{"compound": "CHOH* on Rh(211) at an EtCp precoverage of 1.7 nm⁻²", "system": "in-plane cell area 1.78 nm²", "method": "r2SCAN+rVV10//rev-vdW-DF2", "remark": "the same calculation in rev-vdW-DF2 missed its lab check on clean surfaces; the slab's lower magnetic state isn't used", "formation energy (against CH4(g), H2O(g) and H2(g)) [eV]": 0.74}
{"compound": "cyclo-[C(CHCH)CCCHCH] on Al-terminated NiAl(100)", "method": "RPBE//rev-vdW-DF2", "remark": "the same calculation in rev-vdW-DF2 missed its lab check", "formation energy (against CH4(g) and H2(g)) [eV]": 8.48}